First-principles data

* AlAuTi, (11-20) thin film, ca. 9 Å thick, outermost aluminum exchanged for gallium: HSE06 hybrid DFT computed band-gap energy 0.00 eV
* IrNi4Zn5 (P4/mmm), (110) surface, 8.3 Å film: DFT (PBEsol) computed band-gap energy 0.00 eV